Crystal  Space group  System  Functional  Result
MgO₆Pd₃  Cmmm, No. 65  Na substitutional on Mg (Na_Mg), 1-in-4 replacement  optB86b-vdW  calculated energy separation between the highest filled and lowest empty states 0.000 eV
Au₂BrCs₃  P4/mmm, No. 123  (101) face, film thickness 8.0 Å  DFT-r2SCAN  E_vac − E_CBM 1.4 eV
P₂PdRhSr  I4̄m2, No. 119  (100) face, film thickness 4.1 Å  r2SCAN+rVV10  average DOS within approximately ±0.2 eV of the Fermi level 0.607 states/eV per atom
AgAuHf  P4/mmm, No. 123  -  MACE-MPA-0 (machine-learned potential)  heat of formation -0.3 eV atom⁻¹